DFT results

1. monoclinic BiAlB2O6 (C2), (001) surface plane, terminated by a half layer of Bi, with O beneath, from the bulk band edges: HSE electron affinity 0.72 eV
2. Mg2ZnSeS2 (Cmc21), Al on Zn's site, in the growth that favours it most: r2SCAN with HSE06 band edges (remark: further charges may be stable) formation energy with the Fermi level at midgap -0.54 eV
3. L-Mg2NF, (100) surface plane, Mg2NF-terminated, with Mg2NF beneath, from the bulk band edges: HSE electron affinity 1.16 eV
4. monoclinic CaH2P2O7 (C2/c), C_O, reduced coordinates (0, 0.53, 0.25), position 4e: r2SCAN with HSE06 band edges (remark: further charges may be stable) ε(4+/2+) − E_v 1.58 eV, E_c − ε(4+/2+) 6.12 eV, ε(2+/0) − E_v 2.93 eV, E_c − ε(2+/0) 4.77 eV, ε(0/-) − E_v 3.15 eV, E_c − ε(0/-) 4.54 eV
5. NiAs-type ScTe, (10-11) surface plane, Te-terminated, with Sc beneath: r2SCAN+rVV10 work function 3.88 eV
6. Bi4SeS5 (C2/m), (001) surface, ending in half a plane of S over S and Bi: r2SCAN+rVV10 surface energy 0.29 J/m2
7. rhombohedral ScSbSe3 (R3m): r2SCAN+rVV10 energy of exfoliation 23.2 meV Å⁻², energy per atom required to isolate a layer from the bulk 62 meV atom⁻¹, work function difference ΔΦ between the two faces of the monolayer 1.34 eV, monolayer thickness t (top to bottom atomic plane) 6.53 Å
8. monoclinic AlGaS3 (C2/m): HSE calculated E_g (1L) 3.18 eV
9. AgGaS0.5Te1.5 (I-42d), substitutionally disordered alloy: HSE calculated E_g^SOC 1.23 eV, calculated bandgap bowing coefficient b 0.84 eV
10. 4H-SiC (P6_3mc), Ru_i: r2SCAN with HSE06 band edges zero-phonon line for hole capture in charge state +1 2.20 eV, Franck–Condon shift for hole capture at charge +1 0.27 eV, average phonon energy for hole capture in charge state +1 93 meV, lower-bound Huang-Rhys factor for capture of a hole by the defect with charge +1 3.0, classical hole capture barrier from the configuration coordinate diagram (initial charge +1) 3.38 eV, peak emission energy E_em for hole capture at charge +1 (if radiative) 1.92 eV
11. Y3CuSiS7 (P63), S vacancy, site 6c at 0.11 0.58 0.74: HSE (remark: further charges may be stable) ε(2+/0) − E_v 1.36 eV, E_c − ε(2+/0) 1.39 eV
12. tetragonal NiNaK2F6 (I4/mmm), (110) surface plane, NaNiF4-terminated, with F beneath and, on the other side, F-terminated, with 2 K beneath: r2SCAN+U avg. surface energy γ_s 0.45 J/m2, average tensile surface stress (τ_11 + τ_22)/2 0.6 N/m
13. Ga3AlP4 (P-43m), (100) surface, ending in half a plane of Ga over 2 P: r²SCAN Δz of surface Ga (positive away from the slab center) -1.09 Å
14. triclinic TiZr3Sr4O12 (P-1), Zr_Sr, 2i site at (0.5, 0.98, 0.74), under the growth conditions most favorable for the defect: r2SCAN with HSE06 band edges (remark: further charges may be stable) formation energy with the Fermi level at midgap -2.39 eV
15. rhombohedral TlSbTe2 (R-3m), (10-11) surface plane, terminated by a half layer of Sb, with Te beneath, from the bulk band edges: HSE VBM depth below vacuum 4.34 eV
16. orthorhombic Cu4Bi4S9 (Pnma), Br_S, 4c lattice site at (0.03, 0.25, 0.88) in reduced coordinates: HSE ε(+/-) − E_v 1.44 eV, E_c − ε(+/-) 0.11 eV
17. trigonal TiHf2Ba3O9 (P-3m1), (01-11) surface plane, Ba3O3-terminated, with Hf2TiO6 beneath, from the bulk band edges: r²SCAN electron affinity 0.54 eV
18. Rb2PtCl6 (Fm-3m), O on Cl's site, in the growth that favours it most: r2SCAN+rVV10 with HSE06 band edges formation energy with the Fermi level at midgap 1.65 eV
19. orthorhombic Fe2TlS2 (Cmcm), (150) surface plane, S-terminated, with TlFe2 beneath: r²SCAN m_loc of the uppermost Fe sites 2.68 μ_B
20. chalcopyrite CdSiAs2 (I-42d), interstitial As: r2SCAN with HSE06 band edges number of unpaired electrons in the +1 charge state 0.00, number of unpaired electrons in the 0 charge state 1, number of unpaired electrons in the -1 charge state 0.00
21. BiTeO4 (C2), Bi vacancy, site 4c at 0.23 0.51 0.1: r2SCAN with HSE06 band edges (remark: further charges may be stable) ε(+/0) − E_v 1.52 eV, E_c − ε(+/0) 2.22 eV, ε(0/-) − E_v 1.55 eV, E_c − ε(0/-) 2.19 eV
22. orthorhombic In2SrSe4 (Fddd), V_Sr, Wyckoff position 8b at (0.12, 0.12, 0.62): HSE ε(2+/0) − E_v 0.67 eV, E_c − ε(2+/0) 1.88 eV, ε(0/2-) − E_v 0.95 eV, E_c − ε(0/2-) 1.60 eV
23. orthorhombic NbCu3Se2S2 (Cmm2), Se_S, at the allowed chemical potentials that minimize its formation energy: r2SCAN with HSE06 band edges formation energy (charge 0, Fermi level at VBM) 0.03 eV
24. Ca4Nb2O9 (P21/c), N on O's site, site 4e at 0.48 0.21 0.22: r2SCAN with HSE06 band edges (remark: further charges may be stable) zero-phonon line for electron capture in charge state 0 2.87 eV, relaxation energy E_rel (electron capture, initial charge 0) 1.32 eV, average phonon energy for electron capture in charge state 0 58 meV, lower bound on the Huang–Rhys factor S for electron capture in charge state 0 22.8, configuration-coordinate crossing-point barrier for electron capture by the 0 charge state 0.45 eV, peak photon energy emitted if electron capture by the 0 charge state is radiative 1.55 eV